Calculated properties

formula	symmetry	method	maximum magnon velocity [km s⁻¹]
La<sub>2</sub>CoAuN	P4/mmm, tetragonal	r²SCAN	61
FeAuAl<sub>2</sub>	P4/mmm, tetragonal	r²SCAN	170